r2SCAN run on Li2PdSi3 (P6_3/mmc) finished: net spin moment = 0.0 Bohr magnetons per atom
r2SCAN run on Sb2SiZn (I-42d) finished: net spin moment = 0.0 Bohr magnetons per atom
r²SCAN+rVV10 run on LiLuTe2 (P-3m1) finished: net spin moment = 0.0 Bohr magnetons per atom
r2SCAN run on HgLi4P2 (Pmn2_1) finished: net spin moment = 0.0 Bohr magnetons per atom
rev-vdW-DF2 run on Rb2K2H3(OH) (Fmm2) finished: net spin moment = 0.0 Bohr magnetons per atom
vdW-DF-cx run on RaHgTeS (P63mc) finished: net spin moment = 0.0 Bohr magnetons per atom
r2SCAN run on MgPt2Si (P-6m2) finished: net spin moment = 0.0 Bohr magnetons per atom
r2SCAN run on HI3K4 (R3m) finished: net spin moment = 0.0 Bohr magnetons per atom
r2SCAN run on LiTlMg2Te3 (P3m1) finished: net spin moment = 0.0 Bohr magnetons per atom
r2SCAN run on CaPt2Si (I4/mcm) finished: net spin moment = 0.0 Bohr magnetons per atom
r²SCAN+rVV10 run on CuScSrTe3 (Cmcm) finished: net spin moment = 0.0 Bohr magnetons per atom
r2SCAN run on GeRuSm (Pnma) (remark: 4f moments left out) finished: net spin moment = 0.0 Bohr magnetons per atom
r2SCAN run on IrLiLu2 (Fm-3m) finished: net spin moment = 0.0 Bohr magnetons per atom
r2SCAN run on In4PbSr6 (P4/mmm) finished: net spin moment = 0.0 Bohr magnetons per atom
r2SCAN run on F2K2MoO3 (Pna2_1) finished: net spin moment = 0.0 Bohr magnetons per atom
HSE06 run on Al2Si2O7 (P-31m) finished: net spin moment = 0.0 Bohr magnetons per atom